Computed values

| formula | space group | case | method | remark | result |
|---|---|---|---|---|---|
| MgZn2O3 | P3m1, trigonal | neutral Mg interstitial (Mg_i), under +0.75% of biaxial strain in the (0001) plane ({111} on the underlying cubic axes), 24-atom cell, from the pure elements | DFT (LDA) | doubtful: it includes the strain energy of another functional's geometry | defect formation energy 0.61 eV |
| ScInAl2N4 | Pm | - | DFT-PBEsol | doubtful | harmonic average of the effective mass of holes over crystal directions 1.408 m_0 |
| InAlPAs | Pmm2, orthorhombic | neutral Al interstitial (Al_i), 32-atom cell, from the pure elements | SevenNet-l3i5+D3(BJ) (machine-learned potential) | - | defect formation energy 2.06 eV |
| aluminum antimonide (AlSb) | P3m1, trigonal | Ti atom occupying an Al lattice site (TiAl), 1 in 18 | DFT-PBEsol | - | cell length a 4.358 Å; lattice parameter c 7.164 Å; average distance from the dopant site to its 4 nearest neighbors 2.696 Å; change in average atomic volume 0.434 % |
| DyLaCdZn | F-43m, cubic | - | SevenNet-l3i5 (machine-learned potential) | - | K0 52 GPa |
| SnSiGe2 | I-42d, tetragonal | neutral antisite Ge on the Sn sublattice (GeSn), under -3% of biaxial strain in the (001) plane, 32-atom cell, from the pure elements | revPBE+D3(BJ) | doubtful: it includes the strain energy of another functional's geometry | defect formation energy -0.06 eV |
| Mg2Hg | Pnma, orthorhombic | neutral Hg interstitial (Hg_i), 24-atom cell, Mg-rich | PET-OMat-S (machine-learned potential) | - | defect formation energy 1.92 eV |
| ThSiS | I4/mmm, tetragonal | As atom occupying a Si lattice site (AsSi), 1 in 10 | DFT-r2SCAN | - | electronic DOS in a window of about ±0.4 eV centered on the Fermi energy 0.210 states/eV per atom |
| HfTiSe4 | P-3m1, trigonal | neutral Hf monovacancy (VHf), 24-atom cell, from the pure elements | DFT-PBEsol | doubtful: it includes the strain energy of another functional's geometry | defect formation energy 6.84 eV |
| LiInO2 | I41/amd | (110) surface, 4.6 Å film | DFT-r2SCAN | - | E_vac − E_VBM 5.17 eV |
| VCoSi(1 0 0) | Pnma, orthorhombic | 11.9 Å film | DFT-PBE | - | average nearest-neighbor distance 2.332 Å; geometric slab thickness excluding atomic radii 11.68 Å; shortest interatomic distance d_min 2.241 Å |
| Sn3Ge5CSi3 | P3m1, trigonal | - | r2SCAN+rVV10 | - | electronic DOS in a window of about ±0.4 eV centered on the Fermi energy 0.073 states/eV per atom |
| PtPdSe2S2(0 0 1) | P2_1/c, monoclinic | 11.2 Å film | DFT-PBEsol | - | electron affinity χ 4.87 eV |
| Cs2BrI | P4/mmm | (110) surface, 9.3 Å film | DFT-PBEsol | - | surface energy σ 0.14 J m-2 |
| GaAlAs2(11-20) | P3m1, trigonal | 12.0 Å film | DFT (LDA) | doubtful: it includes the strain energy of another functional's geometry | surface energy σ 0.81 J m-2 |
| In5P2AsSb2 | Cm | (010) surface, 4.4 Å film | PBE+D3(BJ) | - | E_vac − E_VBM 4.96 eV |
| TaNbW2Mo2(0 1 0) | Amm2, orthorhombic | 4.5 Å film | DFT-PBEsol | - | electronic DOS in a window of about ±0.2 eV centered on the Fermi energy 1.180 states/eV per atom |
| RuAl2(1 0 0) | I4/mmm, tetragonal | 4.7 Å film | DFT-PBEsol | - | E_vac − EF 4.44 eV |
| ScGaN2(10-10) | R-3m, rhombohedral | 4.5 Å film | DFT (LDA) | - | electron affinity χ 3.30 eV |
| Ti4NbRu5(1 0 1) | P4/m, tetragonal | 8.4 Å film | DFT-PBEsol | - | average nearest-neighbor distance 2.506 Å; geometric slab thickness excluding atomic radii 7.482 Å; shortest interatomic distance d_min 2.431 Å |
| NiMoP2 | P63/mmc | W substituting for Mo, 1 in 8 | DFT-PBE | - | electronic DOS in a window of about ±0.4 eV centered on the Fermi energy 0.340 states/eV per atom |
| LuY(10-10) | R-3m, rhombohedral | 4.0 Å film | DFT-PBEsol | - | surface energy σ 1.26 J m-2 |
| dhcp cobalt(0001) | P6_3/mmc, hexagonal | 4.0 Å film | DFT-PBEsol | - | electronic DOS in a window of about ±0.2 eV centered on the Fermi energy 0.765 states/eV per atom; spin polarization P close to the Fermi level -57.85 %; maximum spin magnetic moment on a single atom 1.663 μ_B |
| orthorhombic copper monosulfide(0 0 1) | - | 5.5 Å film | PET-OMAD-S (machine-learned potential) | - | surface energy σ 0.74 J m-2 |